Calculated properties

With r2SCAN+rVV10, we obtain for tetrakis(ethylmethylamido)hafnium adsorbed on amorphous InGaZnO₄ with 6.9 OH/nm² (A = 2.33 nm² per cell) (remark: includes a rearrangement of the surface; one patch of a glass that a learned potential made; the adsorbed molecule has a nearly broken bond; the slab has a lower form) a d(Hf_ads–O_surf), shortest of 2.04 Å, a d(N_ads–Ga_surf), shortest of 1.94 Å, a d(N_ads–H_surf), shortest of 1.72 Å, a max. Δd/d0 of the molecule's Hf-N bonds on adsorption of 21 % and a Q_Bader(adsorbate) of 0.17 e.